{"compound": "monoclinic HfO2", "space_group": "P21/c", "system": "F on O's site next to Nb on Hf's site, charge -1, spin 1/2, on the O site with 3 Hf at a mean 2.08 Å, about C1 symmetry, nucleus: Hf with 7 O at 2.05 to 2.26 Å, 5.69 Å from the atom with the most spin", "method": "DD-PBE0 on HSE06 geometries", "remark": "this charge is never the stable one", "net unpaired spin inside the atomic Voronoi polyhedron [electrons]": -0.005}